compound & symmetry & functional & monolayer thickness between outermost atomic centers [Å] & layer strain upon isolation from the bulk [%] & interlayer d-spacing of the bulk [Å] & distance of closest approach between atoms of different layers [Å] \\
\hline
AgGaP2S6 & C2 & r²SCAN+rVV10 & 3.27 & 0.0 & 6.49 & 3.71 \\
tungsten disulfide (WS$_2$) & R3m, rhombohedral & r²SCAN+rVV10 & 3.12 & 0.0 & 6.24 & 3.61 \\